Computed values

| Formula | Symmetry | Case | Method | Remark | a_iso(³⁵Cl) [MHz] | b(³⁵Cl) (with A∥ = a + 2b) [MHz] |
|---|---|---|---|---|---|---|
| monoclinic zirconium(IV) oxide | P2₁/c | pair made of oxygen-site chlorine and zirconium-site scandium, charge +1, spin 1/2, on the O site with 3 Zr at a mean 2.09 Å, about C1 symmetry, nucleus: Cl with 3 O at 2.40 to 2.73 Å, 1 Sc at 2.41 Å and 3 Zr at 2.54 to 3.09 Å, part of the defect, 2.4 Å from the atom with the most spin | PBEsol on HSE06 geometries | this charge is never the stable one; the isotropic part lacks core polarization; in a test radical the isotropic part was over 25% off the all-electron value | 53.5 | 28.8 |
| corundum (aluminum(III) oxide) | - | pair made of oxygen-site chlorine and aluminum-site gallium, charge +2, spin 1/2, about C1 symmetry, nucleus: Cl with 3 Al at 2.14 to 2.27 Å and 1 Ga at 2.33 Å, part of the defect, 2.76 Å from the atom with the most spin | DD-PBE0 on HSE06 geometries | the isotropic part lacks core polarization | -0.21 | 1.71 |